Compound & Space group & Case & Functional & Result & expt. \\
\hline
gupeiite (Fe3Si) & - & ε_[001] = -1.6%, uniaxial & HSE06 hybrid DFT & lowest Γ-point phonon frequency excluding acoustic modes (imaginary reported as negative) -108.6 cm⁻¹ & - \\
Cu4SiGeSe6 & Cm & - & PET-OMat-S (machine-learned potential) & VRH shear modulus G 25.42 GPa; modulus of elasticity (Hill average) 67.05 GPa; highest Gamma-point phonon wavenumber of the calculated cell 390.9 cm⁻¹; enthalpy of mixing ΔH_mix from the Imm2 end members Cu2GeSe3 and Cu2SiSe3 -2.518 meV/atom; ν (Hill average) 0.319; longitudinal acoustic velocity (polycrystalline average) 4.264 km s⁻¹ & - \\
SrBiSbSnO6 & R3 & - & DFT (PBEsol) & volume per atom 15.5 Å3/atom & - \\
Ta2V4N3 & C2/m & - & PET-OMat-S (machine-learned potential) & VRH shear modulus G 96.33 GPa; modulus of elasticity (Hill average) 256.8 GPa; highest Gamma-point phonon wavenumber of the calculated cell 694.8 cm⁻¹; enthalpy of mixing ΔH_mix from the P-31m end members Ta2N and V2N 51.70 meV/atom; ν (Hill average) 0.333; longitudinal acoustic velocity (polycrystalline average) 6.312 km s⁻¹ & - \\
Ba2Cu2Cd2S5 & C2/m & - & DFT (PBEsol) & reciprocal of the direction-averaged inverse hole effective mass 0.615 mₑ; VRH shear modulus G 23.92 GPa; modulus of elasticity (Hill average) 61.50 GPa; ν (Hill average) 0.285; longitudinal acoustic velocity (polycrystalline average) 3.850 km s⁻¹ & - \\
RuAg2Br6 & Fm-3m & at the lattice parameters of K2RuBr6 & OFR2 & D(E) averaged from about 0.2 eV below to about 0.2 eV above EF 0.468 states/eV per atom; spin polarization P close to the Fermi level -98.83 %; largest local magnetic moment (spin contribution) 1.348 Bohr magnetons & - \\
PdPtCo2Si2 & P4mm & ε_[110] = +1.5%, uniaxial & DFT (PBEsol) & D(E) averaged from about 0.2 eV below to about 0.2 eV above EF 0.771 states/eV per atom; strain energy 2.122 meV/atom; applied uniaxial stress (σ > 0 for tension) 3.465 GPa & - \\
MgGeO3 & R32 & - & PET-OMAD-S (machine-learned potential) & C44 94.93 GPa; ν (Hill average) 0.273; longitudinal acoustic velocity (polycrystalline average) 7.899 km s⁻¹; transverse sound velocity vt of the polycrystalline aggregate 4.413 km s⁻¹; θD from the mean sound velocity 685.9 K & MgGeO3 (ilmenite structure, R-3): longitudinal speed of sound 7.97 km/s (polycrystal), transverse speed of sound 4.21 km/s (polycrystal) \\